DFT results

crystal & symmetry & system & theory & remark & ΔE_sub [eV] \\
\hline
triclinic Bi1 Sb5 Se3 Te6 & P1, No. 1 & Si_Sb (site 5 of 5), 1 out of 10 & PET-OMAD-S (machine-learned potential) & doubtful: it includes the strain energy of another functional's geometry & 0.62 \\
rhombohedral ordered In0.5Al0.5N & R3m, No. 160 & Zn_In, 1 out of 7 & PBEsol & - & 0.81 \\
monoclinic C3 Ge2 Si1 & Cm, No. 8 & Sb_Ge (3-fold site), 1 out of 12 & LDA & doubtful: it includes the strain energy of another functional's geometry & 2.02 \\
rutile GeO2 & - & P_O, 1 out of 16 & PBEsol & - & 6.90 \\